crystal & space group & method & result \\
\hline
Pd4CuSb & #12 & r2SCAN & Pd 4d PDOS per atom integrated over occupied states 9.4; band center ε_4d − EF of occupied Pd states -2.85 eV; Cu 3d PDOS per atom integrated over occupied states 9.8; band center ε_3d − EF of occupied Cu states -2.47 eV; Sb 5s PDOS per atom integrated over occupied states 1.6; band center ε_5s − EF of occupied Sb states -10.26 eV \\
GdTa6Cl18 & R-3 & r²SCAN+rVV10 & Gd 5d PDOS per atom integrated over occupied states 1.6; Gd 4f PDOS per atom integrated over occupied states 7.1; occupied Gd 4f band centre relative to the VBM -5.78 eV; Ta 5d PDOS per atom integrated over occupied states 3.5; occupied Ta 5d band centre relative to the VBM -3.42 eV; Cl 3p PDOS per atom integrated over occupied states 5.3 \\
CoIrSb6 & #12 & r2SCAN & Co 3d PDOS per atom integrated over occupied states 8.0; occupied Co 3d band centre relative to the VBM -1.98 eV; Ir 5d PDOS per atom integrated over occupied states 8.2; occupied Ir 5d band centre relative to the VBM -3.32 eV; Sb 5s PDOS per atom integrated over occupied states 1.7; occupied Sb 5s band centre relative to the VBM -9.65 eV \\
Ba8Bi5At & #82 & r²SCAN+rVV10 & At 6p PDOS per atom integrated over occupied states 5.7; occupied At 6p band centre relative to the VBM -4.16 eV \\
Ba2La2ZnW2O12 & #148 & r2SCAN & Ba 5p PDOS per atom integrated over occupied states 5.9; occupied Ba 5p band centre relative to the VBM -10.68 eV; La 5d PDOS per atom integrated over occupied states 1.1; occupied La 5d band centre relative to the VBM -2.53 eV; La 4f PDOS per atom integrated over occupied states 0.2; occupied La 4f band centre relative to the VBM -1.55 eV \\
CrIrO4 & #13 & r²SCAN+U & Cr 3d PDOS per atom integrated over occupied states 4.0; band center ε_3d − EF of occupied Cr states -3.09 eV; Ir 5d PDOS per atom integrated over occupied states 6.5; band center ε_5d − EF of occupied Ir states -4.01 eV; O 2p PDOS per atom integrated over occupied states 4.9; band center ε_2p − EF of occupied O states -4.63 eV \\
V4AuSiC2 & #187 & r2SCAN & C 2p PDOS per atom integrated over occupied states 3.3; band center ε_2p − EF of occupied C states -4.75 eV \\
K3Sc3HfTe8 & #166 & r²SCAN+rVV10 & K 3p PDOS per atom integrated over occupied states 6.0; occupied K 3p band centre relative to the VBM -14.39 eV; Sc 3d PDOS per atom integrated over occupied states 1.7; Hf 5d PDOS per atom integrated over occupied states 2.7; Te 5s PDOS per atom integrated over occupied states 1.8; occupied Te 5s band centre relative to the VBM -10.72 eV \\